{"formula": "indium monoantimonide", "sg": "F-43m", "case": "in tension along [100], other stresses relaxed", "xc": "HSE06 on r²SCAN geometries", "remark": "on a coarse k-mesh that may miss the band edges", "band-gap energy at the highest point of the r2SCAN stress–strain curve [eV]": 0.00}
{"formula": "bare TiN(100) surface", "case": "ordered monolayer of the sulfonic acid C12H26O3S (R-SO3H → RSO3* + ½ H2, R = dodecyl), 4.48 molecules per nm², 2 per cell", "xc": "rev-vdW-DF2", "remark": "this kind of calculation missed its lab check; such tilts were far too large", "average tail tilt angle from the surface normal [deg]": 40}
{"formula": "the reaction CCHC(C)O* → CCC(C)O* + H* on Mo(110)", "xc": "rev-vdW-DF2", "remark": "not checked against measurements", "reaction energy E_rxn, non-interacting separate adsorbates [eV]": 0.06}
{"formula": "Al3O3N in the amorphous state", "case": "one Ar atom, at one cell's lowest site, centred 2.14 Å from the nearest atom of the undisturbed glass, closest contact Ar to O 2.50 Å", "xc": "rev-vdW-DF2 on r²SCAN+rVV10 geometries", "remark": "not checked against measurements; a learned potential made the glass", "solution energy E_sol (gas-phase reference, negative = bound) [eV]": 2.07}